DFT results

When the cubic PbS(100)/skutterudite IrAs$_{3}$(100) interface is calculated with r²SCAN+rVV10, the ideal work of separation is 0.53 J m-2, the minimum interfacial distance is 2.33 Å and the interface dipole is -0.62 eV.